Simulation summary

formula  symmetry  system  functional  theoretical E_gap [eV]
ordered CuIn₀.₅Al₀.₅Te₂  I4̄, #82  -  r2SCAN-L  0.87
Hf₂ScN₃ (101̄0)  P3̄m1, #164  11.0-Å-thick slab  SOGGA  0.00